monoclinic TaMn2Se6 (20-1) surface [C2/m, no. 12], 2 Se termination above Se; r²SCAN+rVV10; energy per unit area to cleave the crystal 23.1 meV/Å^2; tensile surface stress τ averaged over in-plane directions 0.1 N/m